DFT results

trigonal KCdLuH6 (space group P3m1)
functional: PBEsol
mass density: 5.783 g cm⁻³
nearest-neighbor distance averaged over all atoms: 2.043 Å
unit-cell edge length a: 5.321 Å
lattice constant c: 3.894 Å
Cd-site bond length averaged over the 6 nearest neighbours: 1.985 Å

inverse Heusler Mn2CoAl, +1.6% biaxial strain in the (001) plane
functional: PBEsol
remark: doubtful
mass density: 7.101 g cm⁻³
nearest-neighbor distance averaged over all atoms: 2.459 Å
shortest Mn–X distance (X in the first shell): 2.459 Å
longest Mn bond length in the first coordination shell: 2.459 Å
strain perpendicular to the (001) plane: -1.405 %

cubic NiTi2 (space group Fm-3m)
functional: PBEsol
mass density: 5.343 g cm⁻³
nearest-neighbor distance averaged over all atoms: 2.498 Å
unit-cell edge length a: 5.769 Å
Ti-site bond length averaged over the 4 nearest neighbours: 2.498 Å

CoPt2NiSi4 (space group Pm)
functional: r2SCAN
mass density: 9.626 g cm⁻³
nearest-neighbor distance averaged over all atoms: 2.319 Å
unit-cell edge length a: 5.275 Å
unit-cell parameter b: 3.459 Å
lattice constant c: 5.864 Å
conventional unit cell angle β: 90.52 °

CrPd3 (space group R-3m)
functional: PBE
remark: not the ground state
mass density: 10.66 g cm⁻³
nearest-neighbor distance averaged over all atoms: 2.645 Å
unit-cell edge length a: 2.742 Å
lattice constant c: 26.63 Å
Pd-site bond length averaged over the 12 nearest neighbours: 2.754 Å

tetragonal HfWO4 (space group P4/mmm)
functional: PBEsol
mass density: 11.59 g cm⁻³
nearest-neighbor distance averaged over all atoms: 2.132 Å
unit-cell edge length a: 3.542 Å
lattice constant c: 4.869 Å
W-site bond length averaged over the 4 nearest neighbours: 2.123 Å

cubic FePb2TaO6 (space group Fm-3m)
functional: PBE
mass density: 9.398 g cm⁻³
nearest-neighbor distance averaged over all atoms: 2.176 Å
unit-cell edge length a: 8.083 Å
Fe-site bond length averaged over the 6 nearest neighbours: 2.041 Å

Pb2FeHgO4 (space group P4/mmm)
functional: PBEsol
mass density: 9.135 g cm⁻³
nearest-neighbor distance averaged over all atoms: 2.186 Å
unit-cell edge length a: 3.752 Å
lattice constant c: 9.487 Å
Fe-site bond length averaged over the 4 nearest neighbours: 1.867 Å